amorphous Al2O3 surface with 7.2 fluorine atoms per square nanometer, band of the Al-F stretch of F bonded to Al (the higher in wavenumber of 2 such; one mode per cell), 1.1 nm² surface cell
functional: DFT-PBEsol
remark: not checked against measurements; one small patch, and a learned potential made the glass
surface-normal component of the infrared intensity per cell: 22 km/mol

unsupported (11-20) nanosheet of 10 cation layers taken from the wurtzite polymorph of AlN (P6_3mc), HCl adsorbed on both faces, 1 per 27 Å² on each
functional: r²SCAN+rVV10
remark: not checked against measurements
mean d(cation–Cl) for 1-coordinate Cl at the surface: 2.15 angstrom
avg. Bader charge of surface Cl (1-fold cation-coordinated): -0.82 e
average bond length of 3-fold coordinated surface N: 1.79 angstrom
average Bader charge of 3-fold coordinated surface N: -2.31 e
average bond length of surface NH bridging 3 metal atoms: 1.88 angstrom
average net charge from Bader analysis of surface NH attached to 3 metal centers: -1.63 e

freestanding anatase-phase (I41/amd) TiO2 nanosheet with (001) faces and 5 cation layers, no adsorbates
functional: one-shot HSE06 on r²SCAN+rVV10 orbitals and geometries
remark: not checked against measurements; these methods wrongly put other TiO2 phases below rutile
relative energy with respect to the bulk rutile phase (P42/mnm): 295.0 meV per cation
ΔE_bulk of the parent crystal vs. rutile (P42/mnm): -90.5 meV per cation

CH3NH2* → CH2NH2* + H* on Co/Si-terminated CoSi(100)
functional: harmonic transition-state theory on rev-vdW-DF2
remark: this method missed its lab check on barriers
log10 k_fwd (s⁻¹) at 200 °C: 2.3
log10 k_fwd (s⁻¹) at 300 °C: 4.0
log10 k_fwd (s⁻¹) at 400 °C: 5.2
log10 of the reverse reaction rate per site in s⁻¹ at unit coverages and 300 °C: 7.4
log10 of the reactive uptake coefficient per gas-surface collision at T = 300 °C: -0.9

a-InGaZnO4, O atom (bonded to 2 In, 1 Ga and 1 Zn; 3.13 Å from the defect) at an O vacancy (charge 0; the missing O was bonded to 1 In, 1 Ga and 1 Zn; nearest metals Zn at 1.6 Å, Ga at 1.9 Å, In at 1.9 Å, Ga at 2.6 Å and Ga at 3.0 Å)
functional: DFT-r2SCAN
remark: such values missed their lab check; a learned potential made the glass
NQCC C_Q for ¹⁷O: -1.61 MHz
asymmetry parameter η of the electric field gradient tensor: 0.27

fluorite CoSi2(111)/CoSi2(111) interface (Si termination on both sides) with 3.3 × 10¹⁴ C atoms/cm², sequence from the lowest layer up, close-packed rows parallel, top and bottom leads aligned
functional: DFT-PBEsol
remark: the same calculation in r2SCAN missed its lab check; an idealized interface; a lower structure may exist
work of separation along the weakest cleavage plane: 3.35 J/m2

bilayer of a-SiO2 on top of a-InGaZnO4, O vacancy (charge 0; 1.3 Å into the amorphous InGaZnO4 from the interface; nearest its centre are Ga at 1.5 Å, In at 1.6 Å and O at 2.7 Å) in a stack
functional: PBEsol on HSE06 geometries
remark: atoms' shifts narrowly missed their lab check; one small model of the interface; includes a wider rearrangement of the stack
defect-induced O 1s BE shift without final-state effects (one atom 3.0 Å from the defect center, 2nd highest signed value of the 3 site types there): -0.04 eV
initial-state ΔBE(O 1s) due to the defect (single atom, highest ΔBE of 3 site types 3.0 Å from defect center): 0.14 eV
defect-induced chemical shift of the oxygen 1s binding energy (initial state, one atom, lower-valued of 2 environments at 3.1 Å from the defect centre): -0.31 eV
initial-state O 1s BE shift due to the defect for the atom with the higher of 2 distinct values 3.1 Å from its center: -0.05 eV
defect-induced initial-state Zn 2p core-level shift for one atom 3.3 Å from the defect center: -0.03 eV
defect-induced initial-state In 3d core-level shift for one atom 3.3 Å from the defect center: 0.48 eV

the reaction NH* + O* → OH* + N* on Mo/N-terminated β-Mo2N(001)
functional: harmonic transition-state theory on optB88-vdW//rev-vdW-DF2
remark: the same calculation in rev-vdW-DF2 missed its lab check on barriers; the barrier may be too low, as DFT didn't follow the whole path; a much lower path may exist
log10 of the forward rate constant in site⁻¹ s⁻¹ at 200 °C and unit coverages: -0.6
log10 of the forward rate constant in site⁻¹ s⁻¹ at 300 °C and unit coverages: 1.7
log10 of the forward rate constant in site⁻¹ s⁻¹ at 400 °C and unit coverages: 3.3
log10 of the reverse reaction rate per site in s⁻¹ at unit coverages and 300 °C: 4.3

gas-phase silylation reaction TaBr5 + SiHCl3 → Ta(SiCl3)Br4 + HBr
functional: PBE0-D3(BJ)//ωB97X-D3(BJ)
remark: not checked against measurements
enthalpy of reaction at 298 K: 106.2 kJ/mol

reaction Ir(C2H4)(Cp)* → Ir(Cp)* + C2H4* on Si-terminated IrSi(011) (axes b < a < c)
functional: rev-vdW-DF2
remark: this method missed its lab check
forward activation barrier from the adsorbed reactant: 0.60 eV

gas-phase reaction SiF(OH)3 → SiF(OH)2 + OH
functional: a collision-limit estimate on CCSD(T)//PBE0-D3(BJ)
remark: not checked against measurements
maximum possible log10 k∞ at 200 °C, k∞ in s⁻¹: -45.2
maximum possible log10 k∞ at 300 °C, k∞ in s⁻¹: -34.1
maximum possible log10 k∞ at 400 °C, k∞ in s⁻¹: -26.4

clean RuAl(110) slab, surface Ru atom (bonded to 6 Al and 4 Ru, and to C and O of the adsorbate; 0.1 Å above the adsorbate-free surface's top heavy atom; one of 2 alike) beside intact adsorbed Co(CO)3(NO), coverage = 1.00/nm2
functional: RPBE ΔSCF on r²SCAN+rVV10 geometries
remark: its lab check passed, but had no case like this; at best metastable, as a reacted form is lower
Ru 3d5/2 relative binding energy (substrate line set to zero): 0.17 eV

CCCHCHCCO* dissociation into CCHCHCC* and CO* on Mo(111)
functional: optB88-vdW//rev-vdW-DF2
remark: not checked against measurements
reaction energy with each species adsorbed separately: 0.50 eV

gaseous Cu(NH2), name: amidocopper
functional: PBE0-D3(BJ)//ωB97X-D3(BJ)
remark: not checked against measurements
IE_v: 8.32 eV
adiabatic ionization energy: 7.85 eV
vertical EA: 0.71 eV
AEA: 0.74 eV
VDE (anion): 0.78 eV

(Ca, Ti)-codoped w-AlN with Ca on 16.7% and Ti on 16.7% of cation sites, (0001) film, biaxial strain ε = -2%, one quasi-random cation arrangement in an Al32Ca8Ti8N48 cell
functional: DFT-r2SCAN
remark: not checked against measurements
static dielectric constant perpendicular to c at fixed strain: 9.94
ε33^S (static): 12.35

vacant O site near the boundary between non-crystalline HfO2 and non-crystalline In3GaZn2O8, 3.9 Å into the amorphous In3GaZn2O8 from interface 2, site bonded to 4 In, EF at the VBM of amorphous In3GaZn2O8, vs. O2 molecules
functional: HISS
remark: one site in one model; the defect moves or rebonds away from this site; not converged with the cell's size; a lower structure may be missing; not checked against measurements
formation energy of the defect with charge q = +2: -3.11 eV

short-circuited Mo(110)/Pca2_1-Hf0.5Zr0.5O2(001)/Mo(110) heterostructure, 8 cation planes thick, ordered alloy, bcc Mo strained to fit the film, abrupt single-domain model, polarization counted from cubic fluorite, with 1 O removed for each outermost cation at its top interface
functional: TASK on r²SCAN+rVV10 geometries
remark: not checked against measurements
difference in average electron barrier height of the two interfaces (polarization up minus down): -0.64 eV

wet chemical oxidation of the Ge-Si bond in SiGe (cluster model GeH2(SiH3)-SiH3) by HO2⁻ in water, 1 mol L⁻¹ etchant, stepwise oxidation mechanism, no extra explicit waters
functional: DLPNO-CCSD(T)/CBS//B3LYP-D4 plus ωB97M-V/SMD solvation
remark: this method missed its lab check; with so few waters the separated reactants lie too high, so the etchant seems too reactive
free energy of the pre-reaction complex with respect to the isolated reactants at 25 °C: 25.0 kJ/mol
first transition-state free energy referenced to the reactants at infinite separation (silicon–oxygen bond formation, 25 °C): 29.8 kJ/mol
ΔG(INT) vs. separated reactants (bond intact, 25 °C): -20.2 kJ/mol
Gibbs energy of the second transition state relative to the separated reactants (Ge-O forms, Ge-Si breaks and O-O breaks, 25 °C): 1.3 kJ/mol
Gibbs energy ΔG of the post-reactive complex relative to the reactants at infinite separation (25 °C): -432.7 kJ/mol

bilayer of WSSe (S-W-Se from the bottom) in AbA AcA stacking, site letters run upward through the stack, cations lowercase and anions uppercase
functional: DFT (LDA)
remark: not checked against measurements
relative stacking energy (AbA BaB set to zero): 69.58 meV per unit cell
interlayer distance between facing atomic planes: 3.686 angstrom
electrostatic potential of the top vacuum region relative to the bottom one: 1345.2 mV

rutile TiO2 with 1 Ti replaced by Al and 1 interstitial hydrogen in a supercell of 8 formula units, most stable configuration considered, (001) epilayer with +2% biaxial strain, P1 symmetry, undistorted rutile axes ordered so that a ≤ b, one domain, fixed cell, 0 K
functional: DFT-PBEsol
remark: the same calculation in r2SCAN+rVV10 missed its lab check; the cell is polar, so this may be a frozen ferroelectric's response; undoped rutile TiO2 comes out much too soft
minimum principal static relative permittivity: 59.9
middle eigenvalue of ε_static: 76.4
maximum principal static relative permittivity: 188

WCl6 adsorbate on a hydroxylated monoclinic HfO2(-111) surface with terminal and bridging OH coverages of 2.3 and 2.3 per nm², respectively, coverage 0.76 per nm², reacted: split into WCl5 (on Hf and O) and Cl (on Hf), 1 W-Cl bond opened
functional: HSE06-D3//r²SCAN+rVV10
remark: not checked against measurements; other products may be lower
E_ads for reactive adsorption from the gas phase (negative if exothermic): -3.67 eV

wurtzite AlN with Er on 33.3% of the cation sites, stress-free, one quasi-random Al32Er16N48 cell, single domain
functional: DFT (LDA)
remark: not checked against measurements
piezoelectric stress constant e33: 2.26 C/m2
piezoelectric stress constant e31: -0.80 C/m2
piezoelectric stress constant e15: -0.38 C/m2
substrate-clamped piezoelectric coefficient (e31,f): -2.13 C/m2

electron-attachment-induced cleavage of vapor-phase GeBr3I into neutral GeBr3 and the atomic iodine anion
functional: ωB97M-V//ωB97X-D3(BJ)
remark: not checked against measurements
thermochemical threshold Eth(0 K): -0.61 eV

gas-phase dissociation CuCp(N2) → CuCp + N2
functional: r²SCAN-D4//ωB97X-D3(BJ)
remark: not checked against measurements
bond cleavage energy at 0 K: 1.61 eV

decomposition of surface-bound SiO to O* and Si* on Si-terminated NbSi2 (10-12)
functional: r²SCAN+rVV10//rev-vdW-DF2
remark: the same calculation in rev-vdW-DF2 missed its lab check; the surface itself rearranges
forward activation barrier from the adsorbed reactant: 0.39 eV
ETS − E(gas-phase reactant): -2.63 eV

Ca3Tl5 (Cmcm), DFT-r2SCAN optimised structure, b0 < a0 < c0
functional: HSE06 + Boltzmann transport with a constant mean free path
remark: the same calculation in r2SCAN missed its lab check
Hall carrier density at 295 K from the absolute value of the average Hall coefficient: 4.46 ×10²² cm⁻³
Hall mobility at 295 K normalized to a 1 nm mean free path: 0.542 cm²/Vs

the gas-phase dissociative ionization e⁻ + CF3I → CF3 + I⁺ + 2 e⁻
functional: r²SCAN-D4//ωB97X-D3(BJ)
thermochemical threshold Eth(0 K): 12.56 eV

amorphous oxide with a metal composition of In:Ga:Zn = 1:1:2, In atom (bonded to 5 O; 2.78 Å from the defect) at interstitial H (charge -1; as a hydroxyl; nearest metals Zn at 2.5 Å, Zn at 2.5 Å, Zn at 2.6 Å, Ga at 2.7 Å and In at 2.8 Å)
functional: HSE06 on r²SCAN geometries
remark: such values missed their lab check, which had only other elements; a learned potential made the glass; metals trap two of the electrons, and in HSE06 such forms are almost never as stable as charge +1; includes a lasting rearrangement of the glass
¹¹⁵In nuclear quadrupole coupling constant (C_Q): 262 MHz

TaN (Fm-3m), fully relaxed (001)[110] shear deformation
functional: DFT-r2SCAN
remark: in r2SCAN the structure is unstable, or nearly so, even before it's strained
smallest tantalum–nitrogen separation at maximum stress between atoms that were neighbours at zero strain: 2.18 angstrom
length of the longest original Ta–N bond at the stress maximum: 2.46 angstrom

amorphous Si2N2O, reaction Si-N + H2 → Si-H + H-N of one molecule with one Si-N bond, at one 1.69 Å bond picked as typical, with the attacked Si bonded to 1 O and 3 N, and the leaving N to 3 Si at angles of 90° and 156° to the bond, in the product
functional: r²SCAN+rVV10
remark: a learned potential made the glass; the attacked bond doesn't fully break
Si(attacked)–N(leaving) distance: 1.83 angstrom
r(Si_attacked–H_mol) for the molecule's attacking atom: 1.51 angstrom
distance between the attacking H of the molecule and the transferred H: 3.20 angstrom
leaving N–transferred H separation: 1.02 angstrom

α-cristobalite SiO2 (101) with silanol number αOH = 4.9 nm⁻² (single silanols), C atom (in a molecule with no bond to the surface; bonded to 2 O and C) of intact adsorbed CF3COOH, coverage = 0.61/nm2
functional: r²SCAN ΔSCF on r²SCAN+rVV10 geometries
remark: its lab check passed, but had no case like this; less sure, as electrons probably drifted into a level that the hole pulls down
C 1s binding energy (referenced to the vacuum level of the adsorbate-free surface, calibrated to one measured line): 295.85 eV

β-Si3N4, Bi_Si, lowest-energy configuration for each charge state
functional: DFT-HSE06
remark: the supercell may bias an open shell's anisotropy; not checked against measurements
variation in defect formation energy with Fermi level at the top of the valence band, charge state -2, isotropic volume change of -1.5%: 272 meV
variation in defect formation energy with Fermi level at the top of the valence band, charge state -2, isotropic volume change of +1.5%: -286 meV
change in defect formation energy at -2% biaxial strain in the (001) plane for charge state -2, with the Fermi level at the VBM: 768 meV
change in defect formation energy at +2% biaxial strain in the (001) plane for charge state -2, with the Fermi level at the VBM: -868 meV
change in defect formation energy at -1% strain under uniaxial stress along [100] for charge state -2, most favorable orientation, Fermi level at the VBM: -2 meV
change in defect formation energy at +1% strain under uniaxial stress along [100] for charge state -2, most favorable orientation, Fermi level at the VBM: -267 meV